compound	space group	functional	result
TaSiCl8	C2/m, monoclinic	r2SCAN+rVV10	net magnetic moment 0.00 μB/atom
LiU6Be2	P6/mmm, hexagonal	DFT-r2SCAN	formation energy 0.05 eV/atom